At the PBEsol ΔSCF on r2SCAN+rVV10 geometries level, a surface Zr atom (bonded to 7 O; 2.7 Å below the surface's top heavy atom; one of 9 alike) of ZrO2(-111) (monoclinic, hydroxylated, 2.3 terminal OH + 2.3 bridging OH + 2.3 H2O per nm²) (remark: its lab check passed, but had no case like this; its calibration, in a metal, may not carry over; less sure for a transition metal in a compound) shows a Zr 3d5/2 binding energy (referenced to the vacuum level, calibrated to one measured line) of 186.00 eV.